Calculated properties

When Bi5La3O12 in I-43m is calculated with HSE, the enthalpy of formation is -2.09 eV/atom.

When Nb2SrRb2O7 in Fmm2 is calculated with r²SCAN, the enthalpy of formation is -2.86 eV/atom.

When Pt2IrSc4 in R-3m is calculated with r²SCAN, the enthalpy of formation is -1.17 eV/atom.

When AlIn7Cu8Se8S8 in C2 is calculated with r²SCANh, the enthalpy of formation is -0.68 eV/atom.